[GGA-PBE] PtGaSi (F-43m): formation energy = -0.51 eV/atom
[r²SCAN] Ra3BaSi2O4 (P21/m): formation energy = -2.30 eV/atom
[r²SCAN] NaMoBr₄ (I4₁md): formation energy = -1.02 eV/atom
[r²SCAN] Ba₂SbCl (Pnma): formation energy = -1.91 eV/atom
[HSE06] CsAuS₂ (P4/mbm): formation energy = -0.62 eV/atom
[r²SCAN+rVV10] Ca₃SnH₂ (Cmcm): formation energy = -0.77 eV/atom
[r²SCAN+rVV10] La2NiBeI (P-6m2): formation energy = -0.72 eV/atom
[r²SCAN+rVV10] TiTaTe4 (P-3m1): formation energy = -0.61 eV/atom
[r²SCAN+D4] molybdenum sulfide selenide (P-3m1): formation energy = -0.87 eV/atom
[r²SCAN+rVV10] Tl₂TeBr₆ (P4/mnc): formation energy = -0.69 eV/atom
[r²SCAN] SrIrZn4 (Cmcm), no spin: formation energy = -0.28 eV/atom
[r²SCAN] NbCo₂Si₂ (I4/mmm): formation energy = -0.48 eV/atom
[r²SCAN] Zr₂BiTe (P-6m2): formation energy = -0.67 eV/atom
[r²SCAN+rVV10] TlVF₃ (Pm-3m): formation energy = -2.65 eV/atom
[vdW-DF-cx] magnesium tetrafluoroborate (P-3m1): formation energy = -3.10 eV/atom
[r²SCAN] Pa2TcCu (Fm-3m): formation energy = 0.02 eV/atom
[GGA-PBE] bismoclite (bismuth oxychloride): formation energy = -1.26 eV/atom [experimental value: formation enthalpy -87.7 kcal/mol (298 K)]
[r²SCAN+U] cobalt oxyfluoride (Pmn2₁): formation energy = -1.60 eV/atom
[r²SCAN+U] CuFeF₅ (P-1): formation energy = -2.27 eV/atom
[r²SCAN] MgSiH₃F₉ (R3): formation energy = -2.74 eV/atom
[r²SCAN+rVV10] Ca₂BeF₆ (C2): formation energy = -4.01 eV/atom
[r²SCAN] PbAu₂S₂ (P4₁2₁2): formation energy = -0.33 eV/atom
[r²SCAN+U] Ba4FeO5 (Immm): formation energy = -2.60 eV/atom
[r²SCAN] Na₂AgPO₄ (I-4): formation energy = -1.96 eV/atom